{"compound": "clean W(110)", "system": "HfCl4 adsorbed on a full inhibitor layer of N,N-dimethylaniline (bound by PhNMe2 → C8H10N* + ½ H2; 2.0 per nm²), A = 1.48 nm² per cell", "method": "r2SCAN+rVV10", "remark": "not checked against measurements", "molecular adsorption energy (negative if bound) [eV]": -1.16}
{"compound": "cubic LiPdAl2", "space_group": "Fm-3m", "system": "crystal structure from r2SCAN", "method": "r2SCAN with spin–orbit coupling", "mean Fermi velocity [×10⁵ m/s]": 11.5}
{"compound": "the aqueous cleavage of the Si-N bond of Si(NH2)2(OH)-NHSiH3 (a cluster model of silicon nitride) by acid hydrolysis with H3O⁺", "system": "3 further explicit waters, etchant at 1 mol/L, associative path", "method": "r2SCAN-D4/SMD//B3LYP-D4", "remark": "this method missed its lab check; probably overstates the barrier, as another protonated group would leave first; ωB97M-V's Si-N barriers are far below those from measured etch rates", "Gibbs energy barrier at 25 °C (largest rise from the reactants or any minimum reached first) [kJ/mol]": 49.7, "log10 of the Eyring rate per bond in s⁻¹ (25 °C, 1 mol/L of etchant)": 4.1}
{"compound": "gas-phase electron–GaO(OH) collision process yielding the Ga(OH)⁺ fragment ion, a neutral O atom and 2 free electrons", "method": "PBE0-D3(BJ)//ωB97X-D3(BJ)", "remark": "not checked against measurements", "thermochemical threshold energy at 0 K [eV]": 12.59}
{"compound": "monoclinic HfO2", "space_group": "P21/c", "system": "As on O's site, charge 0, spin 1/2, on the O site with 3 Hf at a mean 2.08 Å, about C1 symmetry, nucleus: O with 4 Hf at 2.13 to 2.33 Å, 2.98 Å from the atom with the most spin", "method": "HSE", "remark": "this charge is never the stable one", "net p spin on the atom (in its PAW sphere) [electrons]": 0.016}
{"compound": "Mg/Mo co-substituted AlN in the layered hexagonal phase, kept flat, with cation-site fractions of 25% and 8.33%, respectively", "system": "0 GPa, Al32Mg12Mo4N48 quasirandom supercell, single configuration", "method": "r2SCAN+rVV10", "remark": "not checked against measurements; a structure wasn't relaxed in its final electronic state; a structure has almost no gap, so the k-mesh may be too coarse; sensitive to the k-mesh or electronic state", "energy relative to the wurtzite phase [meV per formula unit]": 96.2}
{"compound": "amorphous InGaZnO4 of low density (5.24 g/cm³)", "system": "O atom (bonded to 1 In and 2 Zn; to 1 In, 1 Ga and 2 Zn without the defect; 2.14 Å from the defect) at an O vacancy (charge 0; the missing O was bonded to 1 In, 1 Ga and 1 Zn; nearest metals Zn at 1.6 Å, Ga at 1.8 Å, In at 2.5 Å, Zn at 2.6 Å and In at 3.1 Å)", "method": "HSE06 on r2SCAN geometries", "remark": "such values missed their lab check; a learned potential made the glass", "quadrupole coupling C_Q of ¹⁷O [MHz]": 4.82}
{"compound": "bare (10-10) face of AlN", "system": "Al atom (bonded to 3 Cl, and to 2 N and Al of the surface) of intact adsorbed AlCl3, surface coverage 1.08 nm⁻²", "method": "r2SCAN ΔSCF on r2SCAN+rVV10 geometries", "remark": "its lab check passed, but had no case like this; its calibration, in a metal, may not carry over; at best metastable, as a reacted form is lower", "core-level Al 2p3/2 binding energy (from the vacuum level of the adsorbate-free surface, calibrated to one measured line) [eV]": 80.26}
{"compound": "rutile TiO2 with 1 Si for Ti in 8 formula units", "system": "(101) film clamped to the lattice of IrO2, space group P-1, the ideal rutile cell's axes, single domain at 0 K and fixed strain", "method": "DFT-LDA", "remark": "the same calculation in r2SCAN+rVV10 missed its lab check; undoped rutile TiO2 comes out much too soft", "lowest principal static permittivity": 73.7, "middle principal static permittivity": 91.0, "highest principal static permittivity": 129}
{"compound": "freestanding (-101)-oriented monoclinic ZrO2 (P21/c) thin film with a thickness of 8 cation layers", "system": "pristine surface", "method": "LDA on r2SCAN+rVV10 geometries", "remark": "not checked against measurements", "surface energy (mean of both faces) [J/m²]": 1.52, "energy relative to the bulk monoclinic (P21/c) phase [meV per cation]": 418.7, "magnitude of the difference between its faces' vacuum levels [eV]": 0.00}
{"compound": "Si(111), with one Cl on each top Si atom", "system": "1.15 nm² cell", "method": "r2SCAN+rVV10", "highest occupied level of the slab's upper half (relative to vacuum) [eV]": -5.92, "lowest unoccupied level of the slab's upper half (relative to vacuum) [eV]": -4.73}
{"compound": "bixbyite In2O3", "system": "V_{In}, charge +2, spin 3/2, on the In site with 6 O at a mean 2.19 Å, about C2 symmetry, nucleus: In with 6 O at 2.15 to 2.24 Å, 4.79 Å from the atom with the most spin", "method": "PBEsol on HSE06 geometries", "remark": "a lower, rearranged state exists; the state is in doubt; the ground state is unsure; not a gapped ground state in this method; the sign means little, as η is near 1", "quadrupole coupling eQVzz/h of ¹¹⁵In [MHz]": -80.7}
{"compound": "cyclo[C(CH3)CH2CH2CH2CH] on Si-terminated PtSi(011) (axes b < a < c)", "method": "detailed balance with unit sticking on rev-vdW-DF2", "remark": "this method missed its lab check on binding energies", "log10 of the desorption rate constant in s⁻¹ (200 °C)": 0.2, "log10 of the desorption rate constant in s⁻¹ (300 °C)": 3.4, "log10 of the desorption rate constant in s⁻¹ (400 °C)": 5.6}
{"compound": "F-decorated O vacancy near the interface of amorphous Al2O3 on amorphous SiO2", "system": "within non-crystalline Al2O3, 0.6 Å from interface no. 1", "method": "TASK", "remark": "one site in one model; includes a wider rearrangement of the stack; an unsure charge correction; the same calculation in HSE06 missed its lab check", "transition level above valence band of amorphous Al2O3 (+1/-1) [eV]": 4.21}
{"compound": "Ti8C5", "space_group": "R-3m", "system": "r2SCAN structure", "method": "LAK", "mean Fermi velocity [×10⁵ m/s]": 2.77}
{"compound": "intrinsic stacking fault (ISF) on (111) in random fcc Ag0.917In0.083", "system": "no segregation", "method": "PBEsol on r2SCAN geometries", "remark": "the same calculation in r2SCAN missed its lab check", "fault energy [mJ/m²]": 3.2}
{"compound": "aqueous cleavage of the Si-N bond of Si(OH)-NH at a corner of the cage Si4(NH)6, whose other corners bear H (a cluster model of silicon nitride) by water", "system": "neat H₂O, direct path not via an adduct, 3 added explicit H₂O", "method": "ωB97M-V/C-PCM//B3LYP-D4", "remark": "this method missed its lab check; ωB97M-V's Si-N barriers are far below those from measured etch rates", "Gibbs energy barrier at 25 °C (largest rise from the reactants or any minimum reached first) [kJ/mol]": 65.4, "log10 of the Eyring rate per bond in s⁻¹ (25 °C, in pure water)": 1.3}
{"compound": "α-quartz SiO2", "system": "interstitial Li (Li_{i}) diffusion, path: the lowest for long-range travel along one line, charge +1", "method": "r²SCAN", "remark": "not checked against measurements", "lowest principal value of the saddle's elastic dipole less the ground state's orientation average (positive if it expands the crystal) [eV]": -1.1, "middle principal value of the saddle's elastic dipole less the ground state's orientation average (positive if it expands the crystal) [eV]": -0.7, "highest principal value of the saddle's elastic dipole less the ground state's orientation average (positive if it expands the crystal) [eV]": 1.5}
{"compound": "CH2C(O)CHCC(ads) on CoSi2(111) with Si termination", "method": "rev-vdW-DF2", "C-O bond length within the adsorbate [Å]": 1.38}
{"compound": "Si3Ge (P-4m2) with Sb on 6.25% of the Ge sites (7.5×10²⁰ cm⁻³)", "system": "ordered alloy, periodic array of neutral dopants, at the undoped r2SCAN lattice, no spin-orbit coupling", "method": "HSE06 on r2SCAN geometries", "remark": "not checked against measurements; the sampled k-points may miss some valleys", "Fermi level above the conduction band edge [eV]": 0.471}
{"compound": "Σ33 [1-10](118) symmetrical tilt grain boundary in body-centered cubic tantalum", "method": "GGA-PBEsol", "remark": "not checked against measurements", "work of separation [J/m²]": 4.61}
{"compound": "Al(CH3CH(CH2)CH3)2Cp adsorbed on Al-terminated θ-CuAl2(001)", "method": "detailed balance with unit sticking on r2SCAN+rVV10//rev-vdW-DF2", "remark": "the same calculation in rev-vdW-DF2 missed its lab check on binding energies", "log10 of the desorption rate constant in s⁻¹ (200 °C)": 5.7, "log10 of the desorption rate constant in s⁻¹ (300 °C)": 8.1, "log10 of the desorption rate constant in s⁻¹ (400 °C)": 9.8}
{"compound": "hexagonal Ru", "space_group": "P6_3/mmc", "system": "isolated 0.7 nm thick (10-10) slab, 6 atomic planes, Ru termination top and bottom with bulk-truncated d12 = 0.78 Å, ordered F adsorption on the top side, coverage 8.7 atoms/nm², 300 K, I ∥ [1-210]", "method": "r²SCAN", "remark": "not checked against measurements; magnetic here, unlike the bulk, perhaps spuriously; functionals differ widely on its moments", "ballistic conductance per width [G₀/nm]": 12.5, "ballistic conductance per cross-sectional area [×10¹⁵ S/m²]": 1.38, "ratio to the bulk's ballistic conductance per area": 0.944, "ratio to the bulk's conductivity (at the same constant relaxation time)": 0.681, "share of the ballistic conductance in the majority spin channel [%]": 50, "ratio to the clean film's ballistic conductance (along the same crystal direction)": 0.848}
{"compound": "reaction H2* → 2 H* on Ru/Si-terminated CsCl-type RuSi(110)", "method": "rev-vdW-DF2", "H-H distance in the transition state (breaking bond) [Å]": 1.32, "magnitude of the transition state's imaginary frequency (rigid slab) [cm-1]": 645, "net Bader charge on the adsorbate in the transition state [e]": -0.12, "zero-point correction to the forward barrier [eV]": -0.07}
{"compound": "N on O's site in amorphous In-Zn oxide (In:Zn = 1:1)", "system": "charge -1, as a nitride ion, with N bonded to Zn at 1.90 Å, In at 2.12 Å, In at 2.13 Å, In at 2.13 Å", "method": "r²SCAN", "remark": "a learned potential made the glass", "highest harmonic wavenumber of the defect's atoms, with the host held [cm-1]": 698, "Bader charge of that N [e]": -1.54}
{"compound": "I dissociation step SiIN(C(CH3)(NCH(CH3)2))(CH(CH3)2)(ad) → SiN(C(CH3)(NCH(CH3)2))(CH(CH3)2)(ad) + I(ad) on the Co/Si-terminated CoSi(100) slab", "method": "harmonic transition-state theory on rev-vdW-DF2", "remark": "this method missed its lab check on barriers", "log10 of the forward rate constant in s⁻¹ (200 °C)": 11.2, "log10 of the forward rate constant in s⁻¹ (300 °C)": 11.6, "log10 of the forward rate constant in s⁻¹ (400 °C)": 11.8, "log10 of the backward rate constant in s⁻¹ (300 °C, per site at unit coverages)": 12.2}
{"compound": "amorphous In-Ga-Zn oxide (In:Ga:Zn = 3:1:1)", "system": "Zn atom (bonded to 5 O at 2.01 to 2.10 Å), defect-free, quenched sample 4", "method": "r²SCAN", "remark": "such values missed their lab check; a learned potential made the glass", "quadrupole coupling C_Q of ⁶⁷Zn [MHz]": 8.6, "field-gradient asymmetry η": 0.23}
{"compound": "one Al atom on a free-standing h-BN sheet, one layer thick, with a 21.8° grain boundary built from 5-7 dislocation cores with N-N bonds", "method": "HSE06+rVV10 on r2SCAN+rVV10 geometries", "remark": "the same calculation in r2SCAN+rVV10 missed its lab check; the highest hop lies on one face, not in the crossing", "energy relative to the free atom (at the transition state for passing through) [eV]": 0.25, "energy relative to an adatom on the pristine sheet (at the transition state for passing through) [eV]": 0.57}
{"compound": "gaseous BiCl2(OMe)", "method": "PBE0-D3(BJ)", "dipole moment [D]": 2.70, "HOMO energy [eV]": -8.29, "calculated HOMO-LUMO gap [eV]": 6.40, "zero-point energy [kJ/mol]": 114.4, "standard entropy at 298 K [J/(mol K)]": 387, "harmonic wavenumber of the strongest infrared band [cm-1]": 1085}
{"compound": "MoF3 adsorbed on tetragonal MoSi2(110) with mixed Mo/Si termination", "method": "detailed balance with unit sticking on rev-vdW-DF2", "remark": "this method missed its lab check on binding energies", "log10 of the desorption rate constant in s⁻¹ (200 °C)": -24.1, "log10 of the desorption rate constant in s⁻¹ (300 °C)": -16.8, "log10 of the desorption rate constant in s⁻¹ (400 °C)": -11.7}
{"compound": "a shorted capacitor of wurtzite Al0.67Sc0.33N (0001) between Ti-ended TiN(111) electrodes", "system": "10 cation planes thick, ordered alloy with zigzag chains of the rarer cation, rock-salt TiN strained to fit the film, abrupt single-domain model, planes counted from the interface that the polarization points away from", "method": "r2SCAN+rVV10", "remark": "not checked against measurements; the electrode is strained by up to 5.6%", "mean cation Bader charge in cation plane 7 [e]": 2.23, "mean cation Bader charge in cation plane 8 [e]": 2.23, "mean cation Bader charge in cation plane 9 [e]": 2.22, "mean cation Bader charge in cation plane 10 [e]": 1.75}
{"compound": "cubic NiAl", "space_group": "Pm-3m", "system": "[1-10] step on the (110) surface, unreconstructed single-layer step, vicinal (3 3 -1) surface, terrace width 8.6 Å, most stable edge termination in PBEsol at mid-range chemical potentials, lowest-coordinated atom 7-fold Al, excess of 0.5 Al atoms per period relative to bulk plus terraces", "method": "r2SCAN+rVV10 on rescaled PBEsol geometries", "remark": "this method missed its lab check", "step formation energy per period (chemical potentials midway between the pure elements' limits) [meV]": 501, "step formation energy per length (chemical potentials midway between the pure elements' limits) [meV/Å]": 123.9, "step formation energy per period (Ni-rich, at pure Ni's chemical potential) [meV]": 845, "step formation energy per period (Al-rich, at pure Al's chemical potential) [meV]": 156}